Within r2SCAN+rVV10, a P4mm PbTiO3(001) ferroelectric capacitor with RuO2-terminated SrRuO3(001) top and bottom electrodes in short circuit (9 cation planes thick, ending in PbO, cubic perovskite SrRuO3 strained to fit the film, abrupt single-domain model, planes counted from the interface that the polarization points away from) (remark: not checked against measurements) is found to have a Fermi-level density of states of cation layer 1 of 0.033 per eV per cation, a Fermi-level density of states of cation layer 2 of 0.0098 per eV per cation, a Fermi-level density of states of cation layer 3 of 0.0016 per eV per cation, a Fermi-level density of states of cation layer 4 of 0.00045 per eV per cation, a Fermi-level density of states of cation layer 5 of 0.00012 per eV per cation and a Fermi-level density of states of cation layer 6 of 0.00089 per eV per cation.

a 2-atom Nb cluster on bare TiN(100) (lowest flat-lying form) was studied in r2SCAN+rVV10, where its shortest Nb-Nb distance in the cluster equals 2.25 Å, its nearest-neighbor distance to a surface N atom equals 2.05 Å, its net Bader charge of the cluster equals 0.28 e, its μ_spin(cluster), Hirshfeld equals 0.2 μ_B and its cluster/support interaction energy with the isolated cluster kept at its adsorbed geometry (positive for attraction) equals 5.74 eV.

Cl⁻ production by DEA to gas-phase Se(CF3)Cl with Se(CF3) as the neutral fragment was studied in ωB97M-V//ωB97X-D3(BJ) (remark: not checked against measurements), where its 0 K thermochemical threshold energy equals -1.00 eV.

Within HSE06 ΔSCF on r2SCAN+rVV10 geometries, a surface Ge atom (bonded to Cl and 3 Si; 2.1 Å below the surface's top heavy atom) of Cl-terminated Si0.5Ge0.5(100)-(2×1) (one Cl per dimer atom) (remark: one random arrangement of the alloy; a 3p hole stands in for the 3d one) is found to have a Ge 3d5/2 XPS binding energy on the vacuum scale with single-line experimental calibration of 35.67 eV and an EB(Ge 3d5/2) − EB(substrate Ge 3d5/2) of 0.55 eV.

Within RPBE//rev-vdW-DF2, the fragmentation of adsorbed SiBr3CH3 into SiBr3 and CH3 adspecies on Si-terminated TaSi2(10-12) (remark: only an estimate, as no saddle converged; further bonds break past the saddle; the reactant is unbound in this method, so this means little) is found to have an activation energy from the adsorbed reactant of 2.11 eV.

a free-standing ZrO2 slab (parent phase: monoclinic P21/c, orientation: (-111), cation layers: 5) (3 NH3 adsorbed on each surface per 44 Å² cell) was studied in r2SCAN+rVV10 (remark: not checked against measurements; sensitive to the arrangement of H; the k-mesh can miss a band edge), where its χ (bulk CBM, two-surface average) equals 0.48 eV.

the reaction ZrCl2(NH2)2(g) + e⁻ → ZrCl2(NH2)⁺(g) + NH2⁻(g) + e⁻ was studied in B2GP-PLYP-D3(BJ)//ωB97X-D3(BJ) (remark: not checked against measurements), where its 0 K thermochemical threshold energy equals 10.72 eV.

Within PBEsol ΔSCF on r2SCAN+rVV10 geometries, a C atom (in C6H15O3Si; bonded to 2 H, O and C; C-O 1.45 Å, C-C 1.51 Å) of reacted Si(OEt)4 (split into C6H15O3Si (on Ir and O) and C2H5O (on Ir)) on (2×2) phase of fcc-site O on Ir(111) at 1/4 ML coverage (coverage 0.98 × 10¹⁴ cm⁻²) (remark: not checked against measurements; other products may be lower) is found to have a core-level C 1s binding-energy shift (relative to C bonded to 2 H, O and C in gaseous Si(OEt)4, after adding the adsorbate-free surface's work function) of -0.51 eV.